{"formula": "Hf₅WCo₄", "sg": "P4/mmm", "xc": "HSE06", "average volume per atom [Å³ per atom]": 17}
{"formula": "Ti₆MnCo", "sg": "Pmmm", "xc": "r2SCAN", "electronic DOS in a window of about ±0.4 eV centered on the Fermi energy [states/eV per atom]": 1.157, "energy relative to the ordered I4/mmm structure [meV/atom]": -2.818}
{"formula": "Sn₆Te₅Se", "sg": "C2/m", "xc": "r2SCAN+SOC", "formation enthalpy [eV per atom]": -0.3}
{"formula": "Rb₂TaBr₆", "sg": "Fm3̄m", "xc": "r2SCAN", "formation enthalpy [eV per atom]": -1.6}
{"formula": "2H-niobium disulphide", "case": "starting from the 2H polytype with trigonal prismatic coordination", "xc": "HSE06+D3(BJ)", "formation enthalpy [eV per atom]": -1.3, "experiment": "NbS2 (phase not stated): formation enthalpy -356 kJ/mol (298.15 K)"}
{"formula": "TmZnSn", "sg": "P63/mmc", "xc": "HSE06", "remark": "doubtful: the cells may be in different spin or electronic states, so their differences needn't come from the stated change", "electronic DOS in a window of about ±0.2 eV centered on the Fermi energy [states/eV per atom]": 0.233, "spin polarization P close to the Fermi level [%]": -21.85, "max. atomic spin moment ms [μ_B]": 1.048}
{"formula": "Zn₄BiSe₂Cl", "sg": "I4/mmm", "xc": "MACE-MPA-0 (machine-learned potential)", "lowest optical-branch frequency at the BZ center (negative for an imaginary mode) [cm^-1]": -47.41}
{"formula": "Ca₂ZrS₂Se₂", "sg": "I4/mmm", "case": "pressurized to 3 GPa", "xc": "HSE06", "calculated smallest valence-to-conduction band gap at the same k-point [eV]": 0.720}